First-principles data

With transition-state theory on HSE06-D3(BJ)//r2SCAN+rVV10, we obtain for the ligand transfer O* + PF5 → O-PF4* + F*, which hands F to a top Si atom (originally bonded to 4 O) on a-SiO₂ carrying 1.4 free OH nm⁻² (1.45 nm² cell) (remark: not checked against measurements; one patch of a glass that a learned potential made; the site is in a strained three-membered ring; the surface is metastable, as it has a lower form) a log10 of the reaction rate per free site (s⁻¹) from the gas at 1 Torr and 150 °C of 0.5, a log10 of the reaction rate per free site (s⁻¹) from the gas at 1 Torr and 250 °C of 0.4, a log10 of the reaction rate per free site (s⁻¹) from the gas at 1 Torr and 350 °C of 0.4, a common logarithm of the elementary-step rate constant in s⁻¹ at 150 °C, referenced to the adsorbed state of 7.0, a common logarithm of the elementary-step rate constant in s⁻¹ at 250 °C, referenced to the adsorbed state of 7.9 and a common logarithm of the elementary-step rate constant in s⁻¹ at 350 °C, referenced to the adsorbed state of 8.6.